First-principles data

Task: estimate the r2SCAN meta-GGA result for WFe4Al [F-43m, no. 216].
Answer: plasma energy ħω_p 3.09 eV, root-mean-square Fermi velocity 2.77 ×10⁵ m/s, product of resistivity and mean free path 14.9 ×10⁻¹⁶ Ω m² and charge-current spin polarization Pj -13 %

Task: estimate the r2SCAN meta-GGA result for YNi4Rh [Cmmm, no. 65].
Answer: mean combined spin moment of each Rh atom and the polarization it induces 0.28 μ_B

Q: What does r²SCAN+rVV10 give for Cs2FeSe2 [Ibam, no. 72]?
A: The electron band mass is 2.30 mₑ.

Q: What does r2SCAN meta-GGA give for MgHfN2 [Pnma, no. 62]?
A: The dE_g/dP is -11.4 meV/GPa, the theoretical band gap volume deformation potential is 1.88 eV, the theoretical volume deformation potential of the minimum direct band gap is 1.42 eV and the modulus of hydrostatic compression is 164 GPa.

Q: What does r²SCAN+rVV10 give for BaCrSe3 [C222_1, no. 20]?
A: The slope of ln(magnetic moment) vs. ln(volume) is 0.46 and the modulus of hydrostatic compression is 45.1 GPa.

Q: What does r²SCAN+rVV10 give for Ni5PdTe12 [C2/m, no. 12]?
A: The ΔHf is -0.25 eV atom⁻¹.

Task: estimate the r2SCAN meta-GGA result for La3Mg2Al [P-3m1, no. 164] (remark: metallic, and in good metals electrons carry most of the heat).
Answer: bulk/shear modulus ratio 1.60, vl 3.94 km/s, vt 2.30 km/s, Debye-averaged speed of sound 2.55 km/s, Debye temperature TD 245 K and minimum lattice contribution to the thermal conductivity 0.49 W/(m K)

Q: What does r2SCAN meta-GGA give for Cr2MnCo [P4mm, no. 99]?
A: The ΔHf is 0.00 eV atom⁻¹.

Q: What does r2SCAN meta-GGA give for Cu2NiCr3Se8 [R-3m, no. 166]?
A: The volume per atom is 19.6 Å³ per atom.

Q: What does r2SCAN meta-GGA give for ZrFeSi [P4/nmm]?
A: The interband imaginary permittivity ε″ at 0.5 eV is 40, the interband imaginary permittivity ε″ at 0.75 eV is 37, the interband imaginary permittivity ε″ at 1 eV is 32, the interband imaginary permittivity ε″ at 1.25 eV is 26, the interband imaginary permittivity ε″ at 1.5 eV is 27 and the interband imaginary permittivity ε″ at 2 eV is 19.

Q: What does r2SCAN meta-GGA give for BaRuSbO6 [P312, no. 149]?
A: The net spin moment is 0.00 Bohr magnetons per atom.

Task: estimate the r2SCAN meta-GGA result for Ag2HgNpO6 [P-1, no. 2].
Answer: electron occupation of the 5f subshell per neptunium atom 3.6, normalized first moment of the occupied Np 5f projected density of states about the VBM -2.72 eV, electron occupation of the 2p subshell per oxygen atom 4.6 and normalized first moment of the occupied O 2p projected density of states about the VBM -3.31 eV